Relaxed structures from a DFT study of these cases:
- a Si dangling bond (backed by two Si and one O) with B in place of the Si near the interface of SiO2 on Si(001)
- a Si dangling bond (backed by two Si and one O) near the interface of SiO2 on Si(001)

They can include metastable forms and reference structures, such as a clean host or a free molecule. Learned potentials proposed many of the starting structures, and made any amorphous part.

A periodic cell (BH5O86Si165, charge -2), relaxed in r2SCAN:
257
Lattice="12.1738 0 0 0 12.1738 0 -0.3008 0.1299 29.8115" pbc="T T T"
O 5.977 6.068 0.087
Si 9.359 11.25 0.116
O 3.809 1.391 0.188
Si 2.457 8.946 0.411
O 10.418 10.089 0.474
Si 2.262 0.924 0.55
Si 4.49 5.557 0.644
Si 11.731 7.677 0.63
Si 7.116 10.57 0.636
Si 5.283 1.92 0.699
Si 11.908 3.902 0.736
Si 7.459 6.614 0.684
Si 9.558 3.286 0.888
O 9.887 0.317 0.993
Si 2.322 10.98 1.682
Si 3.521 7.342 1.827
Si 6.111 0.083 1.93
Si 7.202 8.591 1.933
Si 10.912 9.428 1.924
Si 1.122 2.434 1.956
Si 8.417 4.963 2.042
Si 12.108 5.866 1.976
Si 4.822 3.737 2.068
Si 9.663 1.399 2.212
Si 4.171 11.557 3.15
Si 5.328 8.007 3.244
Si 0.515 10.413 3.164
Si 2.924 3.136 3.318
Si 1.763 6.64 3.256
Si 9.043 9.09 3.33
Si 7.812 0.688 3.433
Si 6.644 4.285 3.415
Si 10.258 5.549 3.387
Si 11.581 1.782 3.45
Si 1.129 8.546 4.547
Si 3.55 1.217 4.571
Si 4.755 9.8 4.64
Si 10.887 3.675 4.7
Si 2.369 4.916 4.726
Si 5.997 6.18 4.651
Si 8.443 10.959 4.673
Si -0.045 12.108 4.726
Si 7.21 2.479 4.794
Si 9.658 7.34 4.76
Si 1.784 0.607 6.026
Si 5.339 1.827 6.031
Si 4.205 5.526 6.046
Si 11.528 7.968 6.025
Si 2.934 9.149 5.986
Si 6.598 10.362 6.021
Si 9.071 3.069 6.085
Si 0.532 4.301 6.06
Si 7.808 6.729 6.067
Si 10.265 11.553 6.053
Si 9.674 1.225 7.405
Si 1.154 2.449 7.38
Si 4.783 3.673 7.381
Si 8.438 4.898 7.423
Si -0.065 6.134 7.397
Si 3.574 7.348 7.384
Si 7.211 8.554 7.413
Si 10.884 9.75 7.427
Si 2.365 10.963 7.382
Si 5.995 12.19 7.386
Si 7.829 0.631 8.747
Si 11.501 1.851 8.755
Si 2.971 3.069 8.752
Si 6.604 4.266 8.763
Si 10.282 5.512 8.759
Si 1.758 6.717 8.758
Si 5.398 7.929 8.773
Si 9.046 9.138 8.783
Si 0.539 10.389 8.764
Si 4.177 11.571 8.753
Si -0.065 0.048 10.131
Si 3.579 1.24 10.115
Si 7.238 2.453 10.128
Si 10.906 3.686 10.12
Si 2.376 4.887 10.132
Si 5.995 6.085 10.146
Si 9.644 7.296 10.143
Si 1.131 8.543 10.101
Si 4.793 9.759 10.124
Si 8.445 10.991 10.115
Si 1.759 0.657 11.496
Si 5.409 1.835 11.475
Si 9.07 3.092 11.474
Si 0.572 4.253 11.494
Si 4.179 5.484 11.534
Si 7.819 6.671 11.518
Si 11.488 7.916 11.461
Si 2.96 9.13 11.451
Si 6.614 10.393 11.471
Si 10.27 11.618 11.467
Si 9.69 1.291 12.834
Si -0.026 6.093 12.813
Si 7.188 8.544 12.791
Si 10.845 9.753 12.781
Si 2.357 10.959 12.771
Si 1.18 2.455 12.93
Si 4.81 3.63 12.866
Si 8.451 4.854 12.926
Si 3.549 7.341 12.863
Si 6.029 12.215 12.863
Si 8.99 9.206 14.132
Si 0.517 10.333 14.091
Si 4.162 11.546 14.144
Si 7.867 0.725 14.21
Si 10.368 5.493 14.191
Si 5.383 7.981 14.187
Si 11.492 1.851 14.261
Si 3.052 2.997 14.312
Si 6.585 4.217 14.296
Si 1.746 6.688 14.255
Si 9.722 7.39 15.422
Si 5.993 6.162 15.506
Si 1.088 8.555 15.548
Si 8.507 11.088 15.514
Si 11.967 12.081 15.496
Si 3.563 1.078 15.645
Si 10.927 3.696 15.641
Si 2.506 4.89 15.62
Si 4.819 9.796 15.58
Si 7.166 2.385 15.77
B 10.4 11.045 16.277
Si 7.958 6.591 16.667
Si 1.72 0.076 16.821
Si 11.267 8.471 16.831
Si 2.857 9.371 16.832
Si 6.513 10.937 16.791
Si 8.902 3.562 16.9
Si 0.67 4.337 16.934
Si 5.547 1.033 17
Si 4.317 5.572 17.027
O 10.706 10 17.095
O 8.309 5.074 17.185
O 2.312 10.818 17.372
O 0.362 5.796 17.608
H 4.808 4.366 17.764
O 7.864 7.626 17.935
O 1.245 0.775 18.223
O 1.035 3.382 18.222
O 3.085 8.439 18.185
O 6.898 10.165 18.214
O 9.286 3.131 18.447
O 11.344 7.916 18.375
Si 4.154 7.305 18.656
Si 11.698 6.412 18.836
Si 7.04 8.677 18.829
Si 1.579 2.108 19.048
O 5.551 8.069 19.001
O 10.356 5.553 19.052
Si 4.608 1.357 19.187
O 3.19 2.194 19.249
Si 9.686 4.193 19.607
O 4.339 12.037 19.821
O 3.71 6.728 20.142
O 5.603 2.158 20.201
O 0.432 6.413 20.16
O 7.845 8.81 20.231
O 0.79 2 20.467
O 10.784 3.477 20.523
O 8.398 4.635 20.455
H 2.132 11.02 20.578
O 6.065 5.725 20.803
Si 3.46 11.404 21.046
O 10.577 0.914 21.125
O 7.982 1.476 21.074
H 2.404 8.009 21.115
O 8.731 11.156 21.136
Si 11.538 2.231 21.186
Si 4.701 6.37 21.388
Si 6.536 2.041 21.511
Si 7.263 4.93 21.534
Si 8.121 9.713 21.54
Si 9.106 0.463 21.642
Si 0.54 6.974 21.662
O 4.194 10.107 21.684
O 1.736 8.049 21.808
O 6.721 3.524 22.138
O 11.32 7.685 22.056
O 3.332 0.355 22.211
O 5.072 7.712 22.203
O 3.998 5.256 22.325
O 6.715 9.853 22.316
O 9.181 9.05 22.547
O 5.851 1.082 22.637
O 0.756 5.69 22.628
Si 5.232 9.274 22.586
O 11.77 2.653 22.735
O 7.767 5.852 22.772
Si 4.325 1.142 23.206
O 3.885 2.692 23.169
O 9.95 4.568 23.206
Si 10.387 8.249 23.232
O 9.028 0.56 23.26
Si 3.865 4.241 23.577
Si 10.99 3.516 23.859
Si 8.945 5.655 23.864
O 9.746 7.036 24.103
Si 1.062 5.322 24.165
O 11.284 9.16 24.233
O 4.978 9.439 24.187
O 2.439 4.511 24.274
O 11.294 0.24 24.46
Si 9.844 0.939 24.593
O 4.239 0.459 24.68
O -0.106 4.344 24.735
O 5.031 4.514 24.674
O 10.097 2.526 24.768
O 1.132 6.684 25.016
O 1.691 11.991 24.964
O 4.797 7.056 25.115
O 8.376 5.118 25.267
Si 5.429 8.509 25.442
O 7.056 8.493 25.591
Si 0.216 12.164 25.61
Si 11.171 9.385 25.845
Si 3.083 12.277 25.761
O 9.056 0.433 25.885
Si 4.934 5.626 25.851
O 9.578 9.425 26.097
O -0.254 10.76 26.307
Si 1.115 7.381 26.474
O 2.259 8.526 26.491
O 0.312 1.327 26.56
O 11.861 8.141 26.636
Si 8.06 9.261 26.62
O 2.905 1.395 26.727
Si 7.735 5.078 26.746
O 3.659 5.261 26.749
O 6.268 5.756 26.739
O 3.313 11.003 26.721
O 7.443 10.749 26.802
O 4.814 8.971 26.871
O 7.432 3.555 27.172
Si 8.268 12.091 27.18
Si 3.321 9.478 27.258
Si 1.556 1.929 27.465
O 1.751 3.551 27.605
O 1.374 6.206 27.575
O 7.261 1.039 27.733
Si 2.472 5.011 27.812
O 8.72 5.876 27.754
O 8.152 8.462 28.015
Si 7.269 2.516 28.398
O 9.313 11.72 28.352
Si 8.73 7.149 28.802
O 3.015 9.378 28.839
O 1.266 1.207 28.881
H -0.165 4.262 29.135
O 5.874 2.602 29.224
H 6.04 10.494 29.193
O 8.549 2.801 29.33
O 3.164 5.167 29.263
O 10.267 7.429 29.303
O 0.666 8.453 29.787

A periodic cell (BH5O86Si165, charge -1, net moment 1 μB), relaxed in r2SCAN:
257
Lattice="12.1738 0 0 0 12.1738 0 -0.3008 0.1299 29.8115" pbc="T T T"
O 5.979 6.068 0.097
Si 9.364 11.25 0.112
O 3.814 1.387 0.202
Si 2.464 8.947 0.409
Si 2.265 0.922 0.546
O 10.423 10.09 0.477
Si 4.49 5.554 0.641
Si 11.733 7.677 0.633
Si 7.12 10.567 0.633
Si 5.291 1.919 0.701
Si 11.913 3.905 0.735
Si 7.464 6.614 0.681
Si 9.564 3.284 0.893
O 9.885 0.313 1
Si 2.327 10.98 1.684
Si 3.524 7.339 1.827
Si 6.117 0.079 1.929
Si 7.207 8.588 1.935
Si 10.914 9.43 1.925
Si 1.123 2.432 1.954
Si 8.419 4.963 2.041
Si 12.108 5.867 1.981
Si 4.825 3.735 2.07
Si 9.666 1.395 2.216
Si 5.331 8.006 3.245
Si 0.519 10.413 3.167
Si 4.177 11.556 3.151
Si 2.926 3.136 3.319
Si 1.768 6.638 3.26
Si 9.046 9.09 3.333
Si 7.812 0.686 3.435
Si 6.647 4.282 3.414
Si 10.257 5.55 3.39
Si 11.585 1.779 3.451
Si 1.13 8.545 4.548
Si 3.551 1.216 4.569
Si 5.998 6.177 4.649
Si 4.756 9.799 4.637
Si 10.885 3.674 4.699
Si 2.37 4.915 4.727
Si 8.446 10.958 4.674
Si -0.043 12.107 4.727
Si 7.211 2.478 4.793
Si 9.658 7.339 4.763
Si 1.785 0.606 6.025
Si 5.338 1.828 6.028
Si 4.207 5.525 6.045
Si 11.529 7.967 6.026
Si 2.935 9.15 5.983
Si 6.6 10.363 6.019
Si 9.071 3.068 6.084
Si 0.53 4.3 6.056
Si 7.808 6.729 6.066
Si 10.266 11.552 6.053
Si 9.674 1.224 7.405
Si 1.153 2.449 7.379
Si 4.783 3.672 7.384
Si 8.436 4.897 7.421
Si -0.067 6.131 7.397
Si 3.573 7.347 7.386
Si 7.21 8.554 7.414
Si 10.884 9.751 7.426
Si 2.364 10.962 7.385
Si 5.993 12.189 7.385
Si 7.828 0.632 8.744
Si 11.501 1.851 8.753
Si 2.969 3.07 8.751
Si 6.605 4.266 8.764
Si 10.278 5.513 8.757
Si 1.758 6.715 8.758
Si 5.396 7.931 8.774
Si 9.046 9.139 8.781
Si 0.537 10.389 8.764
Si 4.177 11.57 8.754
Si -0.067 0.047 10.129
Si 3.576 1.241 10.111
Si 7.236 2.452 10.125
Si 10.904 3.686 10.117
Si 2.376 4.886 10.13
Si 5.993 6.086 10.143
Si 9.642 7.297 10.142
Si 1.13 8.542 10.099
Si 4.792 9.761 10.124
Si 8.442 10.992 10.112
Si 2.956 9.13 11.449
Si 1.756 0.658 11.493
Si 5.406 1.836 11.473
Si 9.067 3.093 11.472
Si 0.57 4.254 11.492
Si 4.178 5.484 11.532
Si 7.818 6.674 11.517
Si 11.486 7.916 11.459
Si 6.613 10.394 11.472
Si 10.267 11.619 11.466
Si 9.685 1.292 12.832
Si -0.027 6.093 12.812
Si 7.188 8.547 12.793
Si 10.844 9.754 12.775
Si 2.353 10.959 12.769
Si 1.177 2.457 12.927
Si 4.808 3.63 12.868
Si 8.447 4.854 12.923
Si 3.546 7.341 12.861
Si 6.023 12.216 12.861
Si 8.991 9.206 14.127
Si 0.516 10.332 14.087
Si 4.155 11.549 14.144
Si 7.862 0.728 14.205
Si 10.362 5.492 14.184
Si 5.379 7.981 14.184
Si 11.487 1.856 14.256
Si 3.047 3 14.31
Si 6.583 4.22 14.296
Si 1.747 6.687 14.252
Si 9.719 7.388 15.416
Si 5.987 6.163 15.506
Si 1.089 8.553 15.544
Si 8.497 11.089 15.512
Si 11.969 12.085 15.488
Si 3.559 1.08 15.643
Si 10.924 3.7 15.641
Si 2.503 4.891 15.62
Si 4.814 9.797 15.575
Si 7.16 2.388 15.769
B 10.396 11.052 16.275
Si 7.954 6.596 16.665
Si 1.718 0.078 16.823
Si 11.267 8.462 16.826
Si 2.855 9.369 16.834
Si 6.508 10.935 16.797
Si 8.899 3.564 16.903
Si 0.668 4.342 16.938
Si 5.537 1.037 17.001
Si 4.312 5.572 17.029
O 10.703 9.995 17.067
O 8.303 5.075 17.17
O 2.309 10.818 17.364
O 0.361 5.804 17.604
H 4.802 4.358 17.75
O 7.864 7.637 17.924
O 1.238 0.778 18.218
O 1.033 3.38 18.215
O 3.083 8.435 18.181
O 6.891 10.167 18.215
O 9.281 3.134 18.446
O 11.338 7.917 18.37
Si 4.152 7.303 18.662
Si 11.696 6.415 18.837
Si 7.039 8.678 18.833
Si 1.576 2.109 19.049
O 10.355 5.55 19.042
O 5.551 8.066 18.99
Si 4.604 1.353 19.195
O 3.188 2.193 19.239
Si 9.685 4.195 19.611
O 4.33 12.031 19.817
O 3.71 6.729 20.144
O 5.604 2.154 20.198
O 0.431 6.418 20.158
O 7.845 8.811 20.23
O 0.789 2.002 20.465
O 10.786 3.477 20.519
O 8.397 4.642 20.452
H 2.128 11.017 20.583
O 6.064 5.728 20.803
O 10.577 0.914 21.121
O 7.982 1.475 21.069
H 2.401 8.025 21.12
O 8.731 11.156 21.135
Si 3.456 11.402 21.052
Si 11.537 2.231 21.188
Si 4.7 6.37 21.394
Si 6.537 2.04 21.51
Si 7.262 4.932 21.535
Si 8.122 9.713 21.543
Si 9.106 0.463 21.642
Si 0.54 6.975 21.664
O 4.194 10.108 21.688
O 1.729 8.057 21.81
O 6.721 3.524 22.132
O 11.315 7.676 22.056
O 3.332 0.359 22.209
O 5.069 7.713 22.205
O 3.998 5.255 22.328
O 6.714 9.852 22.316
O 9.182 9.048 22.547
O 5.852 1.081 22.635
O 0.765 5.691 22.627
Si 5.233 9.274 22.59
O 11.769 2.654 22.734
O 7.766 5.851 22.773
Si 4.326 1.142 23.207
O 3.888 2.692 23.17
O 9.95 4.568 23.204
Si 10.387 8.247 23.233
O 9.028 0.562 23.259
Si 3.867 4.24 23.581
Si 10.99 3.518 23.859
Si 8.946 5.655 23.865
O 9.743 7.036 24.107
Si 1.065 5.322 24.165
O 11.286 9.156 24.234
O 4.983 9.439 24.192
O 2.442 4.51 24.28
O 11.292 0.239 24.462
Si 9.844 0.941 24.592
O 4.24 0.457 24.68
O -0.104 4.346 24.733
O 5.034 4.514 24.677
O 10.098 2.527 24.769
O 1.135 6.683 25.017
O 1.692 11.993 24.964
O 4.8 7.055 25.122
O 8.378 5.115 25.268
Si 5.432 8.508 25.447
O 7.059 8.491 25.598
Si 0.216 12.163 25.609
Si 11.175 9.383 25.844
Si 3.083 12.277 25.76
O 9.054 0.437 25.885
Si 4.938 5.624 25.854
O 9.582 9.426 26.1
O -0.251 10.758 26.307
Si 1.116 7.38 26.474
O 2.261 8.525 26.497
O 0.312 1.325 26.563
O 11.863 8.14 26.639
Si 8.065 9.262 26.621
O 2.907 1.396 26.729
Si 7.739 5.077 26.746
O 6.271 5.75 26.746
O 3.312 11.004 26.724
O 3.664 5.258 26.757
O 7.446 10.749 26.808
O 4.818 8.973 26.875
O 7.444 3.554 27.181
Si 8.271 12.091 27.18
Si 3.323 9.479 27.256
Si 1.556 1.929 27.461
O 1.75 3.55 27.611
O 1.376 6.206 27.579
O 7.266 1.036 27.746
Si 2.472 5.009 27.811
O 8.725 5.876 27.756
O 8.159 8.466 28.021
Si 7.278 2.515 28.402
O 9.319 11.722 28.353
Si 8.735 7.15 28.798
O 3.019 9.381 28.842
O 1.27 1.208 28.883
H -0.161 4.269 29.136
O 5.885 2.605 29.236
H 6.037 10.484 29.197
O 8.557 2.797 29.34
O 3.161 5.163 29.268
O 10.268 7.425 29.313
O 0.671 8.453 29.802

A periodic cell (BH5O86Si165, charge +1, net moment 1 μB), relaxed in r2SCAN:
257
Lattice="12.1738 0 0 0 12.1738 0 -0.3008 0.1299 29.8115" pbc="T T T"
O 0.968 8.321 0.009
O 5.973 6.064 0.108
Si 9.367 11.247 0.101
O 3.815 1.386 0.223
Si 2.464 8.945 0.397
Si 2.263 0.926 0.534
O 10.42 10.082 0.478
Si 4.481 5.55 0.629
Si 11.726 7.671 0.628
Si 7.121 10.565 0.621
Si 5.296 1.92 0.696
Si 11.908 3.907 0.73
Si 7.463 6.614 0.669
Si 9.558 3.28 0.891
O 9.887 0.298 1.011
Si 2.326 10.98 1.689
Si 3.521 7.337 1.831
Si 6.119 0.073 1.926
Si 7.205 8.588 1.932
Si 10.906 9.429 1.923
Si 1.114 2.435 1.955
Si 8.415 4.961 2.036
Si 12.104 5.864 1.992
Si 4.821 3.735 2.073
Si 9.664 1.387 2.215
Si 4.179 11.555 3.147
Si 5.33 8.005 3.242
Si 0.518 10.409 3.163
Si 2.922 3.134 3.317
Si 1.768 6.636 3.261
Si 9.041 9.085 3.331
Si 7.809 0.68 3.434
Si 6.645 4.278 3.411
Si 10.248 5.547 3.39
Si 11.581 1.777 3.451
Si 3.553 1.213 4.57
Si 5.993 6.172 4.649
Si 1.128 8.545 4.553
Si 4.755 9.798 4.636
Si 10.879 3.671 4.703
Si 2.364 4.909 4.731
Si 8.446 10.954 4.676
Si -0.045 12.104 4.727
Si 7.209 2.473 4.792
Si 9.652 7.337 4.766
Si 1.782 0.602 6.022
Si 5.336 1.829 6.027
Si 4.204 5.52 6.044
Si 11.523 7.963 6.024
Si 2.934 9.15 5.981
Si 6.597 10.361 6.015
Si 9.066 3.065 6.084
Si 0.523 4.298 6.056
Si 7.803 6.727 6.065
Si 10.264 11.551 6.051
Si 9.671 1.222 7.407
Si 1.147 2.445 7.379
Si 4.779 3.669 7.392
Si 8.43 4.894 7.421
Si -0.074 6.128 7.401
Si 3.567 7.344 7.388
Si 7.205 8.553 7.417
Si 10.881 9.749 7.425
Si 2.361 10.96 7.39
Si 5.989 12.188 7.387
Si 7.822 0.631 8.742
Si 11.496 1.849 8.751
Si 2.963 3.067 8.751
Si 6.603 4.264 8.767
Si 10.272 5.511 8.756
Si 1.756 6.711 8.757
Si 5.39 7.93 8.776
Si 9.043 9.138 8.777
Si 0.532 10.387 8.764
Si 4.173 11.57 8.757
Si -0.072 0.045 10.126
Si 3.572 1.239 10.112
Si 7.231 2.45 10.124
Si 10.897 3.682 10.116
Si 2.369 4.881 10.127
Si 5.987 6.085 10.141
Si 9.635 7.296 10.137
Si 1.127 8.538 10.094
Si 4.786 9.761 10.124
Si 8.437 10.99 10.109
Si 2.948 9.126 11.449
Si 1.747 0.656 11.492
Si 5.4 1.836 11.472
Si 9.061 3.091 11.471
Si 0.566 4.252 11.491
Si 4.175 5.479 11.529
Si 7.817 6.673 11.518
Si 11.482 7.912 11.455
Si 6.608 10.396 11.473
Si 10.259 11.62 11.465
Si 9.677 1.291 12.831
Si -0.032 6.09 12.809
Si 7.181 8.546 12.792
Si 10.84 9.752 12.762
Si 2.347 10.958 12.768
Si 1.173 2.457 12.925
Si 4.801 3.628 12.873
Si 8.438 4.851 12.919
Si 3.541 7.336 12.855
Si 6.015 12.216 12.86
Si 8.99 9.205 14.121
Si 0.507 10.327 14.086
Si 4.143 11.548 14.146
Si 7.854 0.732 14.201
Si 11.477 1.862 14.249
Si 10.357 5.487 14.179
Si 1.746 6.679 14.248
Si 5.373 7.977 14.185
Si 3.039 3 14.31
Si 6.581 4.219 14.297
Si 9.71 7.382 15.401
Si 5.976 6.16 15.505
Si 1.087 8.545 15.533
Si 8.48 11.085 15.504
Si 11.97 12.09 15.477
Si 3.555 1.079 15.645
Si 10.918 3.702 15.646
Si 2.499 4.888 15.623
Si 4.806 9.795 15.567
Si 7.148 2.388 15.771
B 10.389 11.054 16.269
Si 7.947 6.599 16.669
Si 1.714 0.078 16.829
Si 11.262 8.446 16.824
Si 2.847 9.361 16.84
Si 6.497 10.933 16.808
Si 8.892 3.561 16.911
Si 0.662 4.347 16.948
Si 5.525 1.04 17.011
Si 4.306 5.567 17.037
O 10.705 9.988 17.027
O 8.293 5.074 17.145
O 2.299 10.812 17.35
O 0.355 5.814 17.594
H 4.795 4.337 17.73
O 7.865 7.648 17.913
O 1.227 0.783 18.21
O 1.026 3.38 18.213
O 3.077 8.422 18.172
O 6.884 10.166 18.215
O 9.268 3.134 18.446
O 11.323 7.914 18.363
Si 4.148 7.296 18.674
Si 11.689 6.411 18.843
Si 7.038 8.677 18.841
O 10.349 5.539 19.019
O 5.548 8.064 18.969
Si 1.569 2.11 19.055
Si 4.592 1.347 19.214
O 3.183 2.194 19.223
Si 9.682 4.192 19.617
O 4.309 12.023 19.809
O 3.709 6.724 20.148
O 5.599 2.147 20.199
O 0.423 6.418 20.156
O 7.843 8.809 20.23
O 8.396 4.646 20.45
O 0.787 1.997 20.466
O 10.794 3.474 20.507
H 2.115 11.01 20.593
O 6.062 5.727 20.798
O 10.571 0.913 21.113
O 7.979 1.475 21.062
H 2.407 8.023 21.135
O 8.724 11.155 21.127
Si 3.445 11.393 21.06
Si 11.532 2.226 21.191
Si 4.701 6.363 21.403
Si 6.537 2.037 21.515
Si 7.259 4.933 21.537
Si 8.119 9.715 21.548
Si 9.101 0.461 21.639
Si 0.535 6.977 21.668
O 4.19 10.1 21.684
O 1.717 8.068 21.804
O 6.718 3.524 22.128
O 11.308 7.673 22.054
O 3.333 0.358 22.208
O 5.066 7.71 22.205
O 3.998 5.249 22.331
O 6.709 9.849 22.314
O 9.181 9.051 22.548
O 5.85 1.078 22.636
O 0.768 5.69 22.623
Si 5.229 9.271 22.593
O 11.763 2.652 22.733
O 7.762 5.853 22.772
Si 4.325 1.14 23.21
O 3.885 2.688 23.172
O 9.947 4.569 23.199
Si 10.384 8.247 23.234
O 9.023 0.563 23.254
Si 3.864 4.234 23.586
Si 10.984 3.519 23.859
Si 8.944 5.656 23.861
O 9.739 7.037 24.108
Si 1.062 5.32 24.163
O 11.286 9.154 24.235
O 4.979 9.435 24.194
O 2.44 4.51 24.285
O 11.283 0.237 24.463
Si 9.837 0.943 24.588
O 4.238 0.453 24.682
O -0.109 4.346 24.731
O 5.031 4.508 24.683
O 10.091 2.529 24.768
O 1.13 6.681 25.018
O 1.687 11.996 24.965
O 4.799 7.051 25.129
O 8.376 5.115 25.265
Si 5.429 8.505 25.447
O 7.056 8.486 25.603
Si 0.209 12.161 25.607
Si 11.173 9.383 25.843
Si 3.079 12.278 25.758
O 9.04 0.442 25.881
Si 4.937 5.619 25.857
O 9.58 9.428 26.102
O -0.254 10.758 26.31
Si 1.109 7.38 26.471
O 2.254 8.525 26.501
O 0.303 1.323 26.566
O 11.857 8.14 26.646
Si 8.064 9.26 26.617
O 2.903 1.397 26.731
Si 7.738 5.07 26.738
O 3.305 11.009 26.732
O 3.666 5.256 26.768
O 6.269 5.739 26.755
O 7.442 10.744 26.821
O 4.814 8.973 26.877
O 7.452 3.546 27.18
Si 3.319 9.481 27.247
Si 8.268 12.089 27.174
Si 1.549 1.932 27.449
O 1.738 3.552 27.617
O 1.372 6.211 27.585
O 7.262 1.026 27.764
Si 2.464 5.01 27.804
O 8.723 5.864 27.76
O 8.162 8.466 28.024
Si 7.281 2.51 28.396
O 9.323 11.726 28.35
Si 8.733 7.145 28.783
O 3.017 9.381 28.842
O 1.268 1.217 28.884
H -0.158 4.276 29.135
O 5.891 2.611 29.243
H 6.024 10.476 29.196
O 8.556 2.791 29.347
O 3.146 5.159 29.275
O 10.263 7.412 29.324
